{"formula": "Rb₂MgThSe₄", "sg": "#10", "xc": "DFT-r2SCAN", "total (electronic + ionic) dielectric constant": 12.7}
{"formula": "GaBiS₃", "sg": "#11", "xc": "DFT-PBEsol", "remark": "doubtful", "total (electronic + ionic) dielectric constant": 41.4}
{"formula": "BaLaZnNbO₆", "sg": "#1", "xc": "DFT-r2SCAN", "total (electronic + ionic) dielectric constant": 38.9}
{"formula": "ordered Cd₀.₄Zn₀.₆Te", "sg": "#119", "xc": "DFT-PBEsol", "remark": "doubtful", "total (electronic + ionic) dielectric constant": 11.8}
{"formula": "NaLi₂AgI₄", "sg": "#121", "case": "ε_[110] = -1.5%, uniaxial", "xc": "DFT-r2SCAN", "total (electronic + ionic) dielectric constant": 5.0}
{"formula": "CsRb4F5", "sg": "C2/m", "xc": "DFT-PBEsol", "total (electronic + ionic) dielectric constant": 7.7}
{"formula": "α-Si₃N₄", "sg": "#159", "xc": "DFT-r2SCAN", "total (electronic + ionic) dielectric constant": 7.7, "measured": "static permittivity = 7.68 (α, CVD, at 35 GHz, density 3.15 g/cm3)"}
{"formula": "KHg₂InSe₄", "sg": "#23", "xc": "DFT-PBEsol", "total (electronic + ionic) dielectric constant": 11.0}
{"formula": "La₄S₂TeSeH₄", "sg": "#12", "case": "+0.75% biaxial strain parallel to (010)", "xc": "DFT-r2SCAN", "total (electronic + ionic) dielectric constant": 15.5}
{"formula": "Be₂Cd₃STe₄", "sg": "#44", "case": "at 4 GPa", "xc": "DFT-r2SCAN", "total (electronic + ionic) dielectric constant": 10.0}
{"formula": "NaLi₂BiCl₆", "sg": "#146", "xc": "DFT-PBEsol", "total (electronic + ionic) dielectric constant": 10.5}
{"formula": "Rb3TeH", "sg": "Pm-3m", "xc": "DFT-r2SCAN", "total (electronic + ionic) dielectric constant": 10.2}
{"formula": "Cs2TlVSe4", "sg": "I-42m", "case": "at 2 GPa", "xc": "DFT-r2SCAN", "total (electronic + ionic) dielectric constant": 10.8}
{"formula": "Fr₂AsOF₅", "sg": "#107", "xc": "DFT-r2SCAN", "total (electronic + ionic) dielectric constant": 5.3}
{"formula": "Ba₂AlNbO₆", "sg": "#225", "xc": "DFT-PBEsol", "total (electronic + ionic) dielectric constant": 26.3}
{"formula": "Cs₂PbZn₂S₄", "sg": "#12", "xc": "DFT-PBEsol", "total (electronic + ionic) dielectric constant": 16.5}